Simulation summary

Sc₃Ni₂In₃(101̄1) (P6̄2m), no spin / r2SCAN meta-GGA / γ_surf 1.4 J m⁻²
K₄Zn₇Sn₆Sb₁₀(101̄0) (R3m) / r2SCAN meta-GGA (remark: may be polar) / γ_surf 0.5 J m⁻²
Fe₅AlSi₄(105) (P4/mmm), no spin / r2SCAN meta-GGA / γ_surf 2.3 J m⁻²
Fe8Co7Ni (P4/mmm), (001) surface / r2SCAN meta-GGA / γ_surf 2.4 J m⁻²
KNaTa₂Si₄O₁₄(120) (Pc) / r2SCAN meta-GGA (remark: may be polar) / γ_surf 1.5 J m⁻²
In₃Se₂S₂(100) (C2/m) / r2SCAN meta-GGA / γ_surf 0.2 J m⁻²
Ta₂VB₂(110) (P4/mbm) / r2SCAN meta-GGA / γ_surf 3.8 J m⁻²
Be₄Pd₂Se₅S(201) (P4̄m2) / r2SCAN meta-GGA (remark: may be polar) / γ_surf 0.7 J m⁻²
La₆BiS₇(101̄0) (R3) / r2SCAN meta-GGA / γ_surf 0.6 J m⁻²
CdZn3Se4 (P21), (30-1) surface / r²SCAN+rVV10 / γ_surf 0.5 J m⁻²
Pb₂Re₂O₉(010) (P1̄) / r2SCAN meta-GGA / γ_surf 0.2 J m⁻²
Mn4Ni3As4 (P-43m), (110) surface / r2SCAN meta-GGA / γ_surf 1.3 J m⁻²
calcium arsenate (Ca₃(AsO₄)₂) (P2₁/c), (120) surface plane / r2SCAN meta-GGA (remark: perhaps lowered by a distortion) / γ_surf 0.7 J m⁻²
TaBeB(101̄1) (P6̄m2) / r2SCAN meta-GGA / γ_surf 3.5 J m⁻²
CaHf₃S₆(101̄) (C2/m) / DFT (PBEsol) / γ_surf 0.5 J m⁻²
CoZn₂Al₆(211) (I4/mmm), no spin / r2SCAN meta-GGA / γ_surf 1.2 J m⁻²
SrLaRh₂O₆(100) (Pmn2₁) / r2SCAN meta-GGA / γ_surf 1.4 J m⁻²
Ba₃Sn₂O₅S₂(112) (P4/mmm) / r²SCAN+rVV10 / γ_surf 1.3 J m⁻²
Mg₃VS₄(011̄5) (R3̄m) / r²SCAN+rVV10 / γ_surf 0.9 J m⁻²
Ta9Co8CuGa2Ge7 (I-4m2), (001) surface, no spin / r2SCAN meta-GGA / γ_surf 2.4 J m⁻²
In₂TiSe₅(201) (C2/m) / r2SCAN meta-GGA (remark: perhaps lowered by a distortion) / γ_surf 0.1 J m⁻²
Ta₆MnFe₁₇Ga₈(101) (I4mm) / r2SCAN meta-GGA / γ_surf 2.4 J m⁻²
hexagonal diamond silicon(213̄0) / r2SCAN meta-GGA / γ_surf 1.4 J m⁻² [lab value: Si (Fd-3m): surface energy 1.24 J/m²]
Sr₄Ga₈Ge₁₅(211) (I4̄2m) / r²SCAN+rVV10 (remark: may be polar) / γ_surf 1.1 J m⁻²